When CaAlSiO4(OH) (P212121) is calculated with r2SCAN, the calcium electric field gradient (Vzz) is -2.81 ×10²¹ V/m², the asymmetry parameter of the electric field gradient at Ca is 0.12, the absolute value of eQV_zz/h at the calcium nucleus is 2.78 MHz, the maximum calcium nuclear quadrupole resonance (NQR) frequency is 0.594 MHz, the aluminum electric field gradient (Vzz) is 2.50 ×10²¹ V/m² and the asymmetry parameter of the electric field gradient at Al is 0.83.
When Zr4GaC2Bi (P-6m2) is calculated with r2SCAN, the gallium electric field gradient (Vzz) is -18.1 ×10²¹ V/m², the asymmetry parameter of the electric field gradient at Ga is 0.00, the absolute value of eQV_zz/h at the gallium nucleus is 74.8 MHz, the maximum gallium nuclear quadrupole resonance (NQR) frequency is 37.4 MHz, the carbon electric field gradient (Vzz) is 0.16 ×10²¹ V/m² and the asymmetry parameter of the electric field gradient at C is 0.00.
We ran r2SCAN on YZn2Sn2 (Cmcm) and found that its yttrium electric field gradient (Vzz) is 0.64 ×10²¹ V/m² and its asymmetry parameter of the electric field gradient at Y is 0.16.
When Ti2FeCo3 (P-3m1) is calculated with r2SCAN, the titanium electric field gradient (Vzz) is 0.76 ×10²¹ V/m², the asymmetry parameter of the electric field gradient at Ti is 0.00, the absolute value of eQV_zz/h at the titanium nucleus is 4.52 MHz, the maximum titanium nuclear quadrupole resonance (NQR) frequency is 0.969 MHz, the iron electric field gradient (Vzz) is -0.77 ×10²¹ V/m² and the asymmetry parameter of the electric field gradient at Fe is 0.00.